When Ba2CaSeO6 (Fm-3m) (on the lattice of Ba2SrSeO6) is calculated with DD-RSH-CAM, the computed Eg (direct) is 5.451 eV.
We ran r2SCAN-L on Ti₃Pt₄ (I4/mmm) and found that its computed bandgap is 0.0 eV.